Computed values

r2SCAN+D3(BJ)-ATM run on Sr3Zn2Sn4 (110) surface [C2/m], slab thickness = 8.7 Å finished: density of states within about 0.2 eV of the Fermi level = 0.451 states/eV per atom
DFT-LDA run on Fe2Ga2S5 [P-3m1] (remark: not the ground state) finished: net moment = 0.79 μB per atom
HSE06 hybrid DFT run on RuRh2 [I4/mmm], neutral Rh vacancy, 27-atom cell, Ru-rich (remark: doubtful: it includes the strain energy of another functional's geometry) finished: defect formation energy = 2.96 eV
HSEsol run on Sc3AgIn2 [P-3m1], (10-10) surface, 12.8 Å film finished: work function = 3.63 eV
r2SCAN+D3(BJ) run on Sc2S2BrI [Pmm2] finished: hole mass (harmonic mean over directions) = 0.481 m_e
HSE06+D3(BJ) run on ZrMo3S8 [Imm2], Cl at the S position (ClS) (site 2 of 4), on 1 of 16 sublattice sites finished: density of states within about 0.4 eV of the Fermi level = 0.147 states/eV per atom
HSE06 hybrid DFT run on Pt5Ni4, (001) slab, ≈8-Å-thick layer, film plane {210} in the underlying cubic frame, outermost Ni exchanged for Au finished: calculated band gap = 0.00 eV
TASK run on Ba2SeTe (110) surface [P4/mmm], slab thickness = 10.1 Å finished: electron affinity = 1.14 eV
HSE06+D3(BJ) run on Cu2HfSe3 [P21/m], 2D sheet, 1 ML (remark: doubtful: it includes the strain energy of another functional's geometry) finished: energy of formation = -0.66 eV per atom
v2-sregTM run on CoPt2Cu (100) surface [I4/mmm], slab thickness = 7.6 Å finished: work function = 5.15 eV
r2SCAN meta-GGA run on Ta2WMo5 [Fmmm] finished: density of states within about 0.4 eV of the Fermi level = 0.458 states/eV per atom
HSE06 hybrid DFT run on orthorhombic Cd2SnO4, Co at the Sn position (CoSn), on 1 of 4 sublattice sites finished: calculated widest gap near the Fermi level = 2.232 eV, calculated gap between filled and empty levels = 2.232 eV, net spin moment of the cell = 1 μB, largest spin moment on one atom = 1.129 μB
r2SCAN meta-GGA run on Hf6In2N (0001) surface [P-3m1], slab thickness = 5.1 Å finished: surface energy = 1.82 J/m²
N12 run on Ba6Mg7 [R-3m] finished: density of states within about 0.4 eV of the Fermi level = 1.046 states/eV per atom
PET-OMat-S (machine-learned potential) run on RuCo3Cu [R3m], (11-20) surface, 5.1 Å film finished: surface energy = 2.26 J/m²
WC run on β-Al2TiO5 [Cmcm], Ta at the Ti position (TaTi), on 1 of 6 sublattice sites (remark: doubtful) finished: net spin moment of the cell = 0.494 μB, largest spin moment on one atom = 0.195 μB
WC run on NaSr2Pb2B3N6 [Fmmm] (remark: doubtful: it includes the strain energy of another functional's geometry) finished: energy of mixing from NaSr4B3N6 and NaPb4B3N6 in the Im-3m structure = -10.75 meV/atom
SevenNet-l3i5 (machine-learned potential) run on Ag4Cd2SnPbTe8 [Amm2] finished: energy of formation = -0.21 eV per atom
r2SCAN meta-GGA run on Ti3CN2 (100) surface [P4/nmm], slab thickness = 6.0 Å finished: surface energy = 3.29 J/m²
LAK run on InGaSbAlAs4 [I-4] (remark: doubtful: it includes the strain energy of another functional's geometry) finished: energy of mixing from InGa2AlAs4 and InSb2AlAs4 in the I-4 structure = 49.31 meV/atom
SCAN+rVV10 run on CaPtGa5 [P4/mmm], Cd substituting for Ga (12-fold site), 1 in 20 finished: density of states within about 0.4 eV of the Fermi level = 0.284 states/eV per atom
HSE06 hybrid DFT run on CsZn2BO3Cl2 [R32], neutral B self-interstitial (B_i), 36-atom cell, chemical potentials of the pure elements (remark: doubtful: it includes the strain energy of another functional's geometry) finished: defect formation energy = 3.54 eV
HSE06 hybrid DFT run on CrAuF6 [R-3], Mn at the Cr position (MnCr), on 1 of 4 sublattice sites (remark: doubtful) finished: calculated widest gap near the Fermi level = 0.667 eV
MACE-MPA-0 (machine-learned potential) run on MgScGa [P31m], neutral Mg vacancy, 27-atom cell, from the pure elements finished: defect formation energy = 1.30 eV
HSE06 hybrid DFT run on In3Al2P4As [Imm2] finished: lattice constant a = 4.069 Å, lattice constant b = 4.079 Å, lattice constant c = 28.86 Å, density = 4.140 g/cm³, mean distance to the nearest neighbour = 2.463 Å, shortest distance between two atoms = 2.402 Å
WC run on K2Po [Fm-3m] (remark: doubtful) finished: hole mass (harmonic mean over directions) = 2.075 m_e
DFT (PBEsol) run on Pb2CdSeTe2 (110) surface [C2/m], slab thickness = 4.2 Å finished: surface energy = 0.27 J/m²
r2SCAN-L run on Ta3W2N5 [Amm2], neutral W vacancy (site 2 of 2), 50-atom cell finished: density of states within about 0.4 eV of the Fermi level = 0.241 states/eV per atom
r2SCAN meta-GGA run on Ag3Al7 [C2/m] finished: shortest distance between two atoms = 2.787 Å
HSE12+SOC run on MgAg3In3, (0001) slab, approximately 11 Å thick, indexed in the ordered unit cell, with Sn on the outermost In sites finished: calculated band gap = 0.00 eV
PBEsol+SOC run on Pt2Co3Cu3 [C222] finished: density of states within about 0.4 eV of the Fermi level = 1.133 states/eV per atom, largest spin moment on one atom = 1.718 μB, largest orbital moment on one atom, in size = 0.095 μB
DFT-LDA run on W2Mo2SSe7 [P3m1], neutral Se vacancy (site 1 of 7), 36-atom cell finished: calculated widest gap near the Fermi level = 0.539 eV, calculated gap between filled and empty levels = 0.539 eV